* Ge$_2$N$_2$O (010) in Cmc2$_1$, 11.7 Å thin film: RPBE CBM depth below vacuum 4.70 eV
* Ga2TeSe in R3m, sheet, 3 layers: rSCAN (remark: doubtful) CBM depth below vacuum 3.75 eV
* LiSi2N3, (110) film, about 9 Å thick (on the ordered crystal's own axes): DFT-PBE CBM depth below vacuum 1.92 eV
* YAlO3, (11-20) film, about 11 Å thick: DFT-PBE CBM depth below vacuum 2.46 eV
* tetragonal GeO$_2$ (001), 4.3 Å thin film: DFT (r2SCAN) CBM depth below vacuum 6.06 eV
* SnO in Pmn2$_1$, two-dimensional crystal, N = 3 layers: DFT (LDA) CBM depth below vacuum 3.59 eV; vs observed: SnO (P4/nmm): electron affinity = 3.8 eV (printed film about 4 nm thick, UPS)
* GeSi$_2$N$_4$ (010) in P2$_1$/m, 6.0 Å thin film: revTPSS CBM depth below vacuum 4.36 eV
* Ge$_2$Sb$_2$Se$_5$ in P-3m1, two-dimensional crystal, 1 ML: DFT (LDA) CBM depth below vacuum 4.99 eV
* CaHfO$_2$F$_2$ (11-20) in R3m, 7.4 Å thin film: HSE06@PBE CBM depth below vacuum 1.13 eV
* K$_3$P (0001) in P6$_3$/mmc, 4.9 Å thin film: DFT (LDA) CBM depth below vacuum 1.98 eV
* orthorhombic SrSnO3 in Pnma, (100) surface, 11.6 Å film: DFT-PBEsol CBM depth below vacuum 4.72 eV
* GaAl$_2$P$_3$ (010) in Imm2, 11.6 Å thin film: DFT-PBE CBM depth below vacuum 4.22 eV
* CdHgSSe (11-20) in P3m1, 8.4 Å thin film: revPBE CBM depth below vacuum 4.17 eV
* Al3PN2 in Cmc21, (110) surface, 5.0 Å film: DFT-PBE CBM depth below vacuum 3.91 eV
* wurtzite AlP (11-20), 11.7 Å thin film: DFT (LDA) CBM depth below vacuum 3.94 eV
* Sb$_2$SeTe$_2$, two-dimensional crystal: TPSS (remark: doubtful) CBM depth below vacuum 4.21 eV
* wurtzite MgTe (10-10), 16.0 Å thin film: WC CBM depth below vacuum 3.54 eV
* La$_2$N$_2$IBr, two-dimensional crystal: DFT-PBE (remark: doubtful) CBM depth below vacuum 4.36 eV
* GaAlAs$_2$ (010) in Cm, 10.1 Å thin film: DFT-PBEsol CBM depth below vacuum 4.47 eV
* PbC$_2$O$_4$ in P-1, two-dimensional crystal, 1 ML: rev-vdW-DF2 CBM depth below vacuum 3.07 eV
* In2PSb in P3m1, (11-20) surface, 6.7 Å film: DFT (r2SCAN) CBM depth below vacuum 4.29 eV
* wurtzite ZnO in P63mc, (10-10) surface, 5.7 Å film: vdW-DF-cx CBM depth below vacuum 4.69 eV; vs observed: electron affinity = 4.6 eV (single crystal, (10-10) face, sputtered and annealed, extrapolated to time zero after annealing, ARUPS)
* Pb2SnSSe2 in P3m1, (11-20) surface, 6.5 Å film: DFT (LDA) CBM depth below vacuum 4.35 eV
* MgCd2Te3 in P3m1, (11-20) surface, 4.7 Å film: RPBE CBM depth below vacuum 3.02 eV